a single Ru adatom on Ta(110) with Sb in a quarter of its top layer was studied in r2SCAN+rVV10 (remark: probably depends on the cell's size; the added element's arrangement is assumed), where its distance to the nearest Ta atom (at its lowest site) equals 2.43 Å, its height above the clean surface's outermost atom (at its lowest site) equals 1.35 Å, its Bader charge (at its lowest site) equals -0.87 e and its magnitude of its Hirshfeld spin moment (at its lowest site) equals 0.00 μB.

a single Ru adatom on one layer of pseudomorphic Ta on W(110) was studied in r2SCAN+rVV10 (remark: the added element's arrangement is assumed), where its distance to the nearest Ta atom (at the easiest hop's saddle) equals 2.37 Å, its height above the clean surface's outermost atom (at the easiest hop's saddle) equals 1.86 Å, its Bader charge (at the easiest hop's saddle) equals -0.86 e and its magnitude of its Hirshfeld spin moment (at the easiest hop's saddle) equals 0.00 μB.